{"compound": "AgCd intermetallic", "space_group": "Fd-3m", "method": "PBE+SOC", "N(E) within ~0.2 eV of E_F [states/eV per atom]": 0.250, "average band velocity magnitude at E_F [10⁵ m/s]": 14.78}
{"compound": "ordered Hf0.5Zr0.5S2", "space_group": "Pmmn", "method": "HSE06@PBE", "calculated direct gap E_g,dir [eV]": 1.825}
{"compound": "BaIn2SbP", "space_group": "P6_3mc", "method": "DFT (PBE)", "lowest optical phonon frequency at Γ (imaginary shown as negative) [cm⁻¹]": 29.42}
{"compound": "ordered SnSe1.25S0.75", "space_group": "Cm", "system": "uniaxial strain ∥ [100]: +1%", "method": "DFT (PBE)", "remark": "doubtful", "orientationally averaged effective hole mass (harmonic average) [m_0]": 0.716}